Calculated properties

HfZrO4 (Pc), La on Hf's site next to W on Hf's site, polar orthorhombic phase, Hf and Zr in alternate (001) planes, charge -1, spin 1, about C1 symmetry, nucleus: Hf with 7 O at 2.04 to 2.24 Å, 3.48 Å from the atom with the most spin | DD-PBE0 on HSE06 geometries (remark: hardly checked against measurements for such a metal; the isotropic part lacks core polarization) | A_iso(¹⁷⁷Hf): 7.57 MHz | dipolar ¹⁷⁷Hf hyperfine coupling constant T (A∥ = a_iso + 2T): 0.37 MHz
hafnium dioxide (No. 29), Ti substitutional on Hf adjacent to a F substitutional on O, charge -1, spin 1, on the O site with 3 Hf at a mean 2.10 Å, about C1 symmetry, nucleus: Hf with 7 O at 2.06 to 2.29 Å, 3.48 Å from the atom with the most spin | DD-PBE0 on HSE06 geometries (remark: hardly checked against measurements for such a metal; the electron may be partly the host's own; the isotropic part lacks core polarization) | A_iso(¹⁷⁷Hf): 2.79 MHz | dipolar ¹⁷⁷Hf hyperfine coupling constant T (A∥ = a_iso + 2T): 0.12 MHz